{"formula": "Hf3Ti2Ir3", "sg": "P6_3/mcm", "case": "recoil-free γ-ray resonance absorption by iridium-193", "xc": "DFT-r2SCAN", "chemical isomer shift of Ir relative to iridium metal [mm/s]": 2.08}